DFT results

| Compound | Symmetry | Method | Remark | Result |
|---|---|---|---|---|
| Mg$_{2}$Sc$_{2}$MnS$_{6}$ | C2/m, #12 | TASK | - | largest spin moment on one atom 4.535 μB |
| SrLuF$_{5}$ | C2/c, #15 | PET-MAD-S 1.6 (machine-learned potential) | - | bulk modulus 86 GPa |
| C$_{15}$H$_{7}$Cl$_{2}$N$_{4}$O$_{2}$ | P2$_{1}$/c, #14 | rVV10 | - | calculated smallest direct gap 0.271 eV |
| Sr$_{3}$In$_{3}$Ge$_{2}$TaO$_{14}$ | P321, #150 | DFT-PBEsol | without LO-TO splitting | highest zone-center phonon frequency 762 cm-1 |